DFT results

crystal, symmetry, system, method, remark, result
Li2O, P42/mnm, "(110) surface, film thickness 12.1 Å", r2SCAN meta-GGA, -, ionization energy 3.24 eV
SnGe2Si3N8, Pm, "neutral N vacancy (site 6 of 8), 28-atom cell", DFT-LDA, doubtful, calculated max. energy gap near EF 0.501 eV